Task: estimate the r2SCAN result for an O atom (of a hydroxyl; neighbours Ga at 1.97 Å (which has 4 O), In at 2.23 Å (5 O), In at 2.58 Å (6 O); H at 0.993 Å; 0.99 Å from the defect) at interstitial H (charge -1; as a hydroxyl; nearest metals Ga at 2.3 Å, Ga at 2.5 Å, In at 2.7 Å, In at 2.9 Å and Ga at 2.9 Å) in amorphous InGaZnO4 quenched at 3 K/ps (remark: such values missed their lab check; a learned potential made the glass; it may ionize in a larger cell; metals trap two of the electrons, and in HSE06 such forms are almost never as stable as charge +1; includes a lasting rearrangement of the glass).
Answer: C_Q (e²qQ/h) of ¹⁷O 4.54 MHz and EFG asymmetry parameter η 0.68

Q: What does ωB97M(2)//PBE0-D3(BJ) give for the gas-phase reaction Ti(OiPr)4 → Ti(OH)(OiPr)3 + propene (remark: not checked against measurements)?
A: The one-step enthalpy of the transition state relative to the reactants at 298 K is 242.8 kJ mol⁻¹.

Q: What does optB88-vdW//r2SCAN+rVV10 give for bis(ethylcyclopentadienyl)ruthenium adsorbed on a full inhibitor layer of butanal (bound by butanal → C4H7O* + ½ H2; 6.1 per nm²) on clean Co(0001) surface (1.47 nm² supercell) (remark: not checked against measurements)?
A: The non-dissociative adsorption energy (negative if bound) is -0.68 eV.

Q: What does PBEsol on HSE06 geometries give for the point defect Cu_i in alpha-quartz SiO2 [P3221] (charge +2, spin 1/2, about C1 symmetry, nucleus: Cu with 4 O at 1.89 to 2.26 Å, part of the defect and with the most spin) (remark: not checked against measurements)?
A: The copper-63 quadrupolar coupling constant is -51.5 MHz.

Q: What does LDA give for polar orthorhombic (Pca21) ZrO2 with La on 12.5% of the cation sites, Ce on 6.25% of the cation sites and compensating vacancies on 3.12% of the O sites (stress-free, one quasi-random Zr26La4Ce2O62 cell, single domain, axis 1 the long one and 3 along the polarization as counted from fluorite) (remark: not checked against measurements; the polar phase is strongly distorted)?
A: The C11 is 340 GPa, the C22 is 377 GPa, the C33 is 377 GPa, the C23 is 146 GPa, the C13 is 130 GPa and the C12 is 137 GPa.

Q: What does HSE06 give for an O vacancy near the interface of orthorhombic Hf0.5Zr0.5O2(100) on amorphous SiO2 (2-coordinated site (all Si) in amorphous SiO2, 4.6 Å away from interface 2) (remark: one site in one model; a metastable level; not converged with the cell's size; this method missed its lab check)?
A: The trap level Et(+2/+1) referenced to EV of orthorhombic Hf0.5Zr0.5O2 is 3.63 eV, the transition level below conduction band of orthorhombic Hf0.5Zr0.5O2 (+2/+1) is 1.94 eV, the ε(+2/+1) − E_VBM, a-SiO2 is 4.19 eV and the Ec − E(+2/+1), amorphous SiO2 is 3.28 eV.

Q: What does HSE06 give for the molecular N2 interstitial defect in amorphous GaZnO (Ga/Zn = 2/1) (cavity-adjacent position occupied in the 0 charge state by molecular N2, both N atoms uncoordinated by metal, εF at the CBM, chemical potential taken from N2 gas) (remark: a learned potential made the glass; not checked against measurements; without dispersion; one site in one model)?
A: The defect formation energy, q = 0 is 0.34 eV.

Q: What does HSE06 on r2SCAN geometries give for a Zn atom (bonded to 4 O at 1.95 to 2.07 Å) in amorphous In-Ga-Zn oxide (In:Ga:Zn = 3:1:1) (defect-free, quenched sample 3) (remark: such values missed their lab check; a learned potential made the glass)?
A: The ⁶⁷Zn quadrupolar coupling constant C_Q is 17.4 MHz.

Task: estimate the HSE06 result for the point defect Na_i in 2H-MoSe2 [P63/mmc] (remark: a lower state may be missing; this method missed its lab check).
Answer: highest stable charge state 1 e and lowest thermodynamically stable charge state 0.00 e

Task: estimate the PBEsol on rescaled r2SCAN geometries result for a freestanding 0.88-nm-thick (100)-oriented thin film of CoSi [P213] (16 atomic layers, both surfaces Co/Si-terminated and cut 0.87 Å above the next Co/Si plane, T = 300 K, transport along the higher-conductivity in-plane <100> direction) (remark: not checked against measurements; functionals differ widely on its moments).
Answer: Sharvin conductance per unit width 4.72 G₀/nm, area-specific ballistic conductance G_bal/A 0.417 ×10¹⁵ S/m², (G_bal/A)/(G_bal/A)_bulk 5.51 and σ/σ_bulk in the constant relaxation time approximation with τ = τ_bulk 4.65

Task: estimate the r2SCAN result for Al_Ti–H_i in anatase TiO2 (charge 0, atom: O with 1 H at 0.98 Å, 1 Al at 1.96 Å and 2 Ti at 2.10 to 2.22 Å, 1.0 Å from the defect).
Answer: net Bader charge on O in the ground state -1.38 e and O Bader charge variation ΔQ with respect to the perfect lattice -0.22 e

Q: What does rev-vdW-DF2 give for CN on tetragonal MoSi2(112) with Si termination?
A: The Bader charge on the adsorbate (net) is -0.86 e, the ΔΦ_ads at an area of 1.24 nm² per adsorbate is 0.83 eV and the maximum harmonic vibrational wavenumber of the adsorbate is 2160 cm-1.

Task: estimate the CCSD(T)//ωB97X-D3(BJ) result for dissociative electron ionisation of an isolated GeH2F molecule into GeHF⁺, atomic hydrogen and 2 outgoing electrons (remark: not checked against measurements).
Answer: thermochemical threshold at 0 K 11.65 eV

Q: What does PBEsol give for tetragonal Hf0.5Zr0.5O2:Si (P42/nmc, Si at 6.25% of cations) (epitaxially strained to the (111) plane of the polar phase at 0% biaxial strain, in its own lowest-energy orientation, single Hf15Zr15Si2O64 SQS) (remark: not checked against measurements; the tetragonal cell is distorted, and is tetragonal only on average)?
A: The direction-averaged optical permittivity is 5.20.

Q: What does r2SCAN on HSE06 geometries give for Sn_In–v_In in c-In2O3 (charge -1, spin 1/2, on the In site with 6 O at a mean 2.18 Å and the In site with 6 O at a mean 2.19 Å, about C1 symmetry, nucleus: O with 3 In at 2.20 to 2.28 Å, with the most spin) (remark: this charge is never the stable one)?
A: The CQ(¹⁷O) is -11.8 MHz and the net unpaired spin inside the atomic Voronoi polyhedron is 0.754 electrons.

Q: What does rev-vdW-DF2 give for the phosphorus atom adsorbed on the (110) surface of copper (P at 1.8 at./nm², strongest binding site) (remark: this method missed its lab check on pure metals)?
A: The E_ads(P) vs. PH3(g) − 3/2 H2(g) (exothermic if < 0) is -1.27 eV.

Task: estimate the harmonic transition-state theory on rev-vdW-DF2 result for the reaction NiCp(NO)* → Ni(cyclo[CCHCHCHCH])(NO)* + H* on Ni(111) (remark: this method missed its lab check on barriers).
Answer: log₁₀ of the forward rate constant kf (s⁻¹) at 200 °C 6.3, log₁₀ of the forward rate constant kf (s⁻¹) at 300 °C 7.5, log₁₀ of the forward rate constant kf (s⁻¹) at 400 °C 8.3 and log10 of the fraction of gas-phase collisions with the surface that lead to reaction at 300 °C 0.0

Task: estimate the r2SCAN+rVV10 result for t-phase (P42/nmc) ZrO2 with La and Ge dopants on 6.25% and 3.12% of the cation sites and compensating vacancies on 1.56% of the O sublattice (fully relaxed, single Zr29La2GeO63 SQS).
Answer: cell volume per cation 34.16 Å3

Q: What does a collision-limit estimate on PBE0-D3(BJ) give for the gas-phase reaction PH2(NHMe) → PH2 + NHMe (remark: not checked against measurements)?
A: The log10 of an upper bound on the high-pressure rate constant in s⁻¹ at 200 °C is -13.6, the log10 of an upper bound on the high-pressure rate constant in s⁻¹ at 300 °C is -8.0 and the log10 of an upper bound on the high-pressure rate constant in s⁻¹ at 400 °C is -4.1.

Task: estimate the HSE06 on r2SCAN geometries result for a Ga atom (neighbours O at 1.85, 1.92, 1.94, 2.01 and 2.02 Å; nearest metal Ga at 3.01 Å; 4.06 Å from the defect) at an O vacancy (charge +1; the missing O was bonded to 3 Ga; nearest metals Ga at 1.5 Å, Ga at 1.9 Å, Ga at 2.2 Å, Ga at 3.2 Å and Ga at 3.6 Å) in amorphous Ga-Zn-O with Ga:Zn = 5:1 (remark: not checked against measurements; a learned potential made the glass; this method's Ga and In couplings were 30 to 70% too small in two measured radicals; the isotropic part lacks core polarization; this form is never the stable one in HSE06).
Answer: isotropic hyperfine coupling a_iso of gallium-69 26.5 MHz, ⁶⁹Ga hyperfine tensor principal component with the smallest absolute value 24.1 MHz, intermediate-magnitude ⁶⁹Ga A-tensor principal component 24.5 MHz and gallium-69 principal hyperfine parameter A of largest magnitude 30.8 MHz

Task: estimate the optB88-vdW//rev-vdW-DF2 result for the reaction star-C4* → CCC* + C* on Ru/Si-terminated CsCl-type RuSi(110) (star-C4: three bare carbon atoms around a fourth) (remark: the same calculation in rev-vdW-DF2 missed its lab check).
Answer: forward barrier Ea,fwd, referenced to the adsorbed reactant 1.22 eV

Task: estimate the scalar-relativistic r2SCAN result for an isolated pair of neutral Ar and Br atoms (lowest electronic state found, positive if the Br end is positive).
Answer: μ(R = 3 Å) -0.61 D

Q: What does PBEsol ΔSCF on r2SCAN+rVV10 geometries give for a Cl atom (bonded to Ga of the surface) of the adsorbed product of the step MoO2Cl2 → MoO2Cl* + Cl* on bare GaAs(110) (coverage 0.74 per nm²) (remark: not checked against measurements; the product may have lower forms)?
A: The ΔBE(Cl 2p3/2) vs. Cl bonded to Mo in MoO2Cl2(g) is -3.62 eV.

Q: What does ωB97X-D3(BJ) give for gaseous TiCl(OMe)⁻ (doublet, anion of: chloro(methoxo)titanium)?
A: The distance between Ti and Cl is 2.325 angstrom, the distance between Ti and O is 1.828 angstrom and the ∠Cl–Ti–O is 179 °.